Compound & Symmetry & Functional & Volume [A^3/atom] \\
\hline
orthorhombic Ge1 S1 Se2 & Pna2$_1$ & HSEsol & 26 \\